Computed values

Calculations on HSF (#19) with HSE06+D3 yield a lowest zone-centre optic mode frequency (negative when imaginary) of 43.80 1/cm.
Calculations on Cs2CaCdBr6 (Fm-3m) with PET-MAD-S 1.6 (machine-learned potential) yield a lowest zone-centre optic mode frequency (negative when imaginary) of -49.25 1/cm.
With PBEsol, we obtain for VPd₂Au (#123) a lowest zone-centre optic mode frequency (negative when imaginary) of 77.40 1/cm.
With HSE06, we obtain for ordered AlSb₀.₆As₀.₄ (#8) (+0.75% equibiaxial strain in (001)) a lowest zone-centre optic mode frequency (negative when imaginary) of 65.14 1/cm.
Calculations on Pd₅Cu (#123) with r2SCAN yield a lowest zone-centre optic mode frequency (negative when imaginary) of 72.07 1/cm.
With HSE06, we obtain for Cd₂PtO₄ (#55) a lowest zone-centre optic mode frequency (negative when imaginary) of 73.03 1/cm.
With Stillinger-Weber (force field), we obtain for CdHg₄Zn₃S₈ (#160) a lowest zone-centre optic mode frequency (negative when imaginary) of 23.20 1/cm.
Calculations on MgZnGeO₄ (#74) with PBEsol yield a lowest zone-centre optic mode frequency (negative when imaginary) of 144.8 1/cm, a direction-averaged optical dielectric constant of 3.947, a κ_l,avg (300 K) of 16.21 W m⁻¹ K⁻¹, a κ_l,avg (300 K, no isotope scattering) of 16.64 W m⁻¹ K⁻¹ and an isotropically averaged refractive index n(λ → ∞) of 1.987.
With PBEsol, we obtain for PtInSi (#216) a lowest zone-centre optic mode frequency (negative when imaginary) of 164.9 1/cm.
Calculations on hcp Au (#194) (-0.5% [112̄0] uniaxial strain) with EAM (force field) yield a lowest zone-centre optic mode frequency (negative when imaginary) of 49.33 1/cm.
With HSE06, we obtain for CaZn₂WAs₄ (#121) a lowest zone-centre optic mode frequency (negative when imaginary) of 35.09 1/cm.
Calculations on hexagonal Ge₂Bi₂Te₅ with r2SCAN+rVV10 yield a lowest zone-centre optic mode frequency (negative when imaginary) of -50.24 1/cm.
With rVV10, we obtain for ZrSnPtS₆ (#156) (strained +0.75% in shear between [11̄00] and [0001]) a lowest zone-centre optic mode frequency (negative when imaginary) of 25.06 1/cm.
Calculations on ordered SrSe₀.₅Te₀.₅ (#166) with PBEsol yield a lowest zone-centre optic mode frequency (negative when imaginary) of 97.52 1/cm, a direction-averaged optical dielectric constant of 5.878, a κ_l,avg (300 K) of 6.657 W m⁻¹ K⁻¹, a lattice contribution to the thermal conductivity normal to the c axis at room temperature of 6.342 W m⁻¹ K⁻¹, a phonon thermal conductivity along the c-axis at room temperature of 7.289 W m⁻¹ K⁻¹ and a κ_l,avg (300 K, no isotope scattering) of 6.893 W m⁻¹ K⁻¹.
Calculations on AlRhPdZn (#216) with PET-OMAD-S (machine-learned potential) yield a lowest zone-centre optic mode frequency (negative when imaginary) of 164.8 1/cm.
Calculations on TaPdNi₂Ge₂ (#99) with PBEsol yield a lowest zone-centre optic mode frequency (negative when imaginary) of 86.41 1/cm.
With B3LYP, we obtain for Mg2SnGeN4 (I-4) a lowest zone-centre optic mode frequency (negative when imaginary) of 208.6 1/cm.
With PBEsol, we obtain for Ba4Pd4Te3Se (Imm2) (+1% biaxial strain in the (010) plane) a lowest zone-centre optic mode frequency (negative when imaginary) of 53.49 1/cm.
Calculations on CuAl₃As₂Se₂ (#115) with PBEsol yield a lowest zone-centre optic mode frequency (negative when imaginary) of 56.37 1/cm.
Calculations on Ba₂Pt₂Zn (#166) (constrained to the Ba₂Rh₂Zn lattice) with r2SCAN yield a lowest zone-centre optic mode frequency (negative when imaginary) of 44.55 1/cm.
Calculations on Mg2Si (Fm-3m) with r2SCAN yield a lowest zone-centre optic mode frequency (negative when imaginary) of 266.5 1/cm, a κ_l,avg (300 K) of 12.94 W m⁻¹ K⁻¹ and a κ_l,avg (300 K, no isotope scattering) of 14.07 W m⁻¹ K⁻¹. As measured, it has a thermal conductivity of 8 W/(m K) (300 K, lattice part, approximate).
Calculations on FeCo₂Pb (#225) (constrained to the FeCo₂Ge lattice) with r2SCAN yield a lowest zone-centre optic mode frequency (negative when imaginary) of 232.5 1/cm.
Calculations on LuBr₂Cl (#1) (constrained to the InBr₂Cl lattice) with r2SCAN+rVV10 yield a lowest zone-centre optic mode frequency (negative when imaginary) of 52.19 1/cm.
Calculations on BaY (Cmmm) with HSE06 yield a lowest zone-centre optic mode frequency (negative when imaginary) of 18.70 1/cm.
Calculations on SiF₄ (#217) (P = 2 GPa) with PET-MAD-S 1.6+D3(BJ) (machine-learned potential) yield a lowest zone-centre optic mode frequency (negative when imaginary) of 154.5 1/cm.
Calculations on V₅Pt₃ (#115) with PET-MAD-S 1.6 (machine-learned potential) yield a lowest zone-centre optic mode frequency (negative when imaginary) of 64.85 1/cm.
With PBEsol, we obtain for SnGe8C (R3m) a lowest zone-centre optic mode frequency (negative when imaginary) of 38.73 1/cm.
With SevenNet-l3i5 (machine-learned potential), we obtain for CaPd₇ (#225) a lowest zone-centre optic mode frequency (negative when imaginary) of 83.76 1/cm.
Calculations on MgZr₂Rh (#99) (P = 6 GPa) with MACE-MPA-0 (machine-learned potential) yield a lowest zone-centre optic mode frequency (negative when imaginary) of 119.8 1/cm.
With r2SCAN, we obtain for BaReN₃ (#63) (constrained to the BaMnN₃ lattice) a lowest zone-centre optic mode frequency (negative when imaginary) of 91.30 1/cm.
Calculations on TaTiCN (#187) with SevenNet-0 (machine-learned potential) yield a lowest zone-centre optic mode frequency (negative when imaginary) of 54.17 1/cm.
With r2SCAN, we obtain for HfNbC₂ (#160) a lowest zone-centre optic mode frequency (negative when imaginary) of 135.2 1/cm.